Simulation summary

F on O's site in amorphous Ga-Zn oxide (Ga:Zn = 1:2), charge +1, as a fluoride ion, with F bonded to Ga at 1.90 Å, Zn at 2.17 Å, Zn at 2.19 Å; r²SCAN (remark: a learned potential made the glass); highest harmonic LVM wavenumber of the defect in a rigid host: 420 cm-1; QTAIM charge of that F atom: -0.80 e
interstitial oxygen in amorphous indium gallium zinc oxide (In:Ga:Zn = 3:1:2), charge -2, as an oxide ion, with O bonded to Ga at 1.79 Å, Zn at 2.00 Å, In at 2.13 Å; r²SCAN (remark: a learned potential made the glass); highest harmonic LVM wavenumber of the defect in a rigid host: 701 cm-1; QTAIM charge of that O atom: -1.30 e
F on O's site in amorphous InGaZnO4 of low density (5.53 g/cm³), charge +1, as a fluoride ion, with F bonded to Zn at 1.99 Å, Ga at 2.00 Å, In at 2.41 Å; r²SCAN (remark: a learned potential made the glass); highest harmonic LVM wavenumber of the defect in a rigid host: 391 cm-1; QTAIM charge of that F atom: -0.79 e
interstitial O in amorphous In2O3, charge -2, as an oxide ion, with O bonded to In at 2.06 Å, In at 2.14 Å, In at 2.37 Å; r²SCAN (remark: a learned potential made the glass); highest harmonic LVM wavenumber of the defect in a rigid host: 540 cm-1; QTAIM charge of that O atom: -1.28 e